r²SCAN run on wurtz-stannite HgCu2SiS4, point defect Pb_Hg, on 1 of 4 sublattice sites finished: theoretical widest gap near the Fermi level = 0.889 eV, theoretical gap between filled and empty levels = 0.889 eV
LDA run on (110)-oriented NiInSb surface (F-43m, #216), t_film = 6.6 Å finished: work function = 4.61 eV
GGA-PBEsol run on Al2MgGeO6 (C2/c, #15), point defect Ag_Mg, on 1 of 4 sublattice sites finished: net spin moment of the cell = 1 μB, largest spin moment on one atom = 0.398 μB
r²SCAN run on NbGaBa2O6 (P4/mmm, #123), point defect F_O (next to 1 Ga and 1 Nb), on 1 of 24 sublattice sites finished: lattice constant a = 4.031 Å, lattice constant c = 8.202 Å, mean distance from the doped site to its 2 nearest neighbours = 2.227 Å, change in volume per atom = 0.353 %
r²SCAN+rVV10 run on V3TiO6 (R3m, #160), point defect Co_V (site 1 of 3), on 1 of 9 sublattice sites (remark: doubtful: it includes the strain energy of another functional's geometry) finished: substitution energy = 2.62 eV
r²SCAN run on (11-20)-oriented AuNiPd2 surface (R-3m, #166), t_film = 8.3 Å finished: density of states within about 0.2 eV of the Fermi level = 0.584 states/eV per atom, spin polarisation near the Fermi level = -51.51 %, largest spin moment on one atom = 1.189 μB
LDA run on (110)-oriented ZnRhSb surface (F-43m, #216), t_film = 4.3 Å finished: work function = 4.63 eV
r²SCAN run on SrSn5Te6 (C2/m), (010) surface, 13.5 Å film finished: ionization energy = 4.85 eV
AM05 run on HfZrS2Te2, sheet finished: theoretical gap between filled and empty levels = 0.000 eV
r²SCAN+D3(BJ) run on Mo2SSe3 (P3m1), neutral Se vacancy (site 3 of 3), 24-atom cell finished: theoretical gap between filled and empty levels = 0.103 eV
PBEsol+D3(BJ) run on BiSb3Se4Te2, point defect As_Te (next to 1 Bi and 5 Sb) in a sheet, on 1 of 4 sublattice sites finished: theoretical widest gap near the Fermi level = 0.666 eV, theoretical gap between filled and empty levels = 0.000 eV
MACE-MPA-0 (machine-learned potential) run on PbSrK2Ge2O7 (P3, #143) (remark: doubtful: the cell and its end members may not have kept one structure) finished: energy of mixing from K2Pb2Ge2O7 and K2Sr2Ge2O7 in the P-3 structure = -7.763 meV/atom